We ran DFT (r2SCAN) on cubic intermetallic VAl10(111) surface (space group #227) (outermost layer 3 Al, subsurface 3 Al and 6 Al) and found that its electron work function is 4.52 eV.
We ran r2SCAN+rVV10 on cubic intermetallic La3Pt3Bi4(100) surface (space group #220) (outermost layer 2 Bi, subsurface La2Pt2) and found that its electron work function is 3.99 eV.
When hexagonal intermetallic YNi2Al3(10-10) surface (space group #191) (outermost layer Ni, subsurface Y) is calculated with DFT (r2SCAN), the electron work function is 3.36 eV.
When monoclinic calcium iridium oxide CaIrO4(11-1) surface (space group #4) (outermost layer a half layer of O, subsurface O, O, O and Ca) is calculated with DFT (r2SCAN), the electron work function is 6.18 eV.
We ran DFT (r2SCAN) on hexagonal intermetallic Au2InGa2(10-11) surface (space group #194) (outermost layer Ga, subsurface InGa) and found that its electron work function is 4.17 eV.
We ran DFT (r2SCAN) on tetragonal barium copper arsenide BaCu2As2(001) surface (space group #139) (outermost layer a half layer of Ba, subsurface As) and found that its electron work function is 1.69 eV.
When orthorhombic thallium iron sulfide TlFe2S2(041) surface (space group #63) (outermost layer a half layer of Tl, subsurface S) is calculated with DFT (r2SCAN), the electron work function is 3.84 eV.
When the (010) surface of Sr2Cu3 (space group Cmcm) (ending in Sr over Cu) is calculated with DFT (r2SCAN), the electron work function is 2.61 eV.
We ran DFT (r2SCAN) on tetragonal intermetallic Y5Ni2Bi(101) surface (space group #140) (outermost layer a half layer of Y, subsurface Y and Ni) and found that its electron work function is 2.82 eV.
When tetragonal intermetallic Ni3Pt(001) surface (space group #123) (outermost layer Pt, subsurface Ni) is calculated with DFT (r2SCAN), the electron work function is 5.55 eV.
We ran DFT (r2SCAN) on hexagonal intermetallic Zr6FeAl2(0001) surface (space group #189) (outermost layer a half layer of Zr3Fe, subsurface Zr3Al2) and found that its electron work function is 3.19 eV.
When orthorhombic intermetallic PrCoGa(101) surface (space group #62) (outermost layer Pr, subsurface Ga) is calculated with DFT (r2SCAN), the electron work function is 2.66 eV.
We ran DFT (r2SCAN) on cubic praseodymium ruthenium antimonide PrRu4Sb12(110) surface (space group #204) (outermost layer 2 Sb, subsurface Ru2Sb2) and found that its electron work function is 4.77 eV.
When the (10-10) surface of ScMnSi (space group P-62m) (ending in Sc over Si and Mn) is calculated with DFT (r2SCAN), the electron work function is 3.43 eV.
When full-Heusler Ni2ZrGa(111) surface (outermost layer a half layer of Ga, subsurface Ni) is calculated with DFT (r2SCAN), the electron work function is 4.79 eV.
When alpha-BaAl2Ge2(101) surface (outermost layer Ba (out of BaAl), subsurface Al) is calculated with DFT (r2SCAN), the electron work function is 2.57 eV.
When the (11-1) surface of Ca2Ir2Si (space group C2/c) (ending in Ca over Si) is calculated with DFT (r2SCAN), the electron work function is 2.90 eV.
We ran DFT (r2SCAN) on orthorhombic intermetallic Ti3Rh5(010) surface (space group #55) (outermost layer a half layer of TiRh, subsurface Rh) and found that its electron work function is 3.89 eV.
When the (100) face of orthorhombic Ba2LaCu3O7 (La-123) (space group #47) (outermost layer Ba2LaO2, subsurface Cu3O5) is calculated with DFT (r2SCAN), the electron work function is 1.30 eV.
When orthorhombic yttrium palladium germanide Y4Pd3Ge(001) surface (space group #25) (outermost layer Y, subsurface Pd, Pd, Y and Y) is calculated with DFT (r2SCAN), the electron work function is 3.01 eV.
We ran DFT (r2SCAN) on hexagonal intermetallic CoNi7(10-11) surface (space group #187) (outermost layer 2 Ni, subsurface 2 Ni and CoNi) and found that its electron work function is 4.53 eV.
We ran DFT (r2SCAN) on the (111) surface of Ru2AlSn (space group Fm-3m) (ending in half a plane of Ru over Al) and found that its electron work function is 4.58 eV.
We ran DFT (r2SCAN) on orthorhombic Sc5As2Se(100) surface (space group #62) (outermost layer 2 As, subsurface Sc) and found that its electron work function is 3.40 eV.
When orthorhombic tantalum ruthenium selenide TaRuSe4(001) surface (space group #31) (outermost layer 2 Se, subsurface 2 Se and Ta2Ru2) is calculated with r2SCAN+rVV10, the electron work function is 5.40 eV.
We ran DFT (r2SCAN) on the (110) surface of Ru2CrSn (space group Fm-3m) (ending in Ru2CrSn over Ru2CrSn) and found that its electron work function is 4.43 eV.
We ran DFT (r2SCAN) on orthorhombic zirconium ruthenium phosphide(210) surface (outermost layer P, subsurface Zr) and found that its electron work function is 3.99 eV.
We ran DFT (r2SCAN) on cubic intermetallic NbCoRuZn(111) surface (space group #216) (outermost layer Zn, subsurface Ru) and found that its electron work function is 4.52 eV.
When cubic intermetallic MgNi2Sn(100) surface (space group #225) (outermost layer a half layer of Ni, subsurface MgSn) is calculated with DFT (r2SCAN), the electron work function is 4.23 eV.
We ran DFT (r2SCAN) on cubic Laves phase TmAl2(111) surface (outermost layer Tm, subsurface Al) and found that its electron work function is 3.38 eV.
We ran DFT (r2SCAN) on triclinic vanadium sulfide V7S8(-221) surface (space group #2) (outermost layer V7S8, subsurface V7S8) and found that its electron work function is 4.68 eV.
We ran DFT (r2SCAN) on tetragonal lanthanum rhodium zinc silicide LaRh2ZnSi(001) surface (space group #129) (outermost layer Rh, subsurface La) and found that its electron work function is 3.61 eV.
We ran DFT (r2SCAN) on orthorhombic yttrium nickel silicide YNiSi3(010) surface (space group #65) (outermost layer 2 Si, subsurface Ni) and found that its electron work function is 5.30 eV.